Compound	Symmetry	Case	Functional	avg. NN distance rNN [angstrom]	Vertical distance between the film's topmost and bottommost nuclei [angstrom]	Minimum distance between any two atoms [angstrom]
Mn4AlC2As	P-6m2	(11-20) surface, 4.4 Å film	GGA-PBEsol	2.035	3.726	1.832
CaNiRhSi2 (100) surface	I-4m2	film thickness 4.0 Å	r²SCAN	2.407	2.547	2.244
C2InSiZr4 (11-20) surface	P-6m2	film thickness 8.3 Å	r²SCAN	2.336	6.620	2.149
Sn2Ta (0001) surface	P6_422	film thickness 14.8 Å	r²SCAN	2.842	12.84	2.742